S at the Ir Σ3 (112)[11̄0] symmetric tilt GB (fcc) (most stable site, solute coverage of 1 atom per 0.72 nm²) was studied in DFT (r2SCAN), where its shortest S-Ir distance from the solute equals 2.30 Å, its Bader charge of the S solute equals -0.20 e and its Voronoi volume of the S solute equals 15.8 Å³.
Within DFT (r2SCAN), S at the Ir(111)/TiN(111) coincidence interface with N-terminated TiN (ground-state solute site, one solute per 1.02 nm² of interface, lattice-matched at 16:13 surface cells with a 13.9° twist, TiN strained by 0.8% and 0.8%) (remark: an idealized interface, with no sites tried inside the TiN) is found to have a shortest S-Ir distance from the solute of 2.18 Å, a shortest S-N distance from the solute of 2.93 Å, a Bader charge of the S solute of -0.22 e and a Voronoi volume of the S solute of 17.3 Å³.
Within DFT (r2SCAN), Al-site S at the [11̄0] symmetric tilt Σ3 (111) grain boundary in CsCl-type IrAl (most stable site, solute coverage of 1 atom per 0.62 nm²) is found to have a shortest S-Ir distance from the solute of 2.52 Å, a shortest S-Al distance from the solute of 2.68 Å, a Bader charge of the S solute of -0.58 e and a Voronoi volume of the S solute of 17.6 Å³.
sulfur at the coincidence-lattice interface of iridium (111) with the tantalum-terminated (0001) face of WC-type TaN (ground-state solute site, one solute per 1.02 nm² of interface, lattice-matched at 16:13 surface cells with a 13.9° twist, TaN strained by 2.7% and 2.7%) was studied in DFT (r2SCAN) (remark: an idealized interface, with no sites tried inside the TaN), where its shortest S-Ir distance from the solute equals 2.21 Å, its shortest S-Ta distance from the solute equals 2.32 Å, its Bader charge of the S solute equals -0.69 e and its Voronoi volume of the S solute equals 15.0 Å³.